crystal; space group; theory; formation energy [eV per atom]
Ge3Te2O12; P21/c; DFT-HSE06; -1.24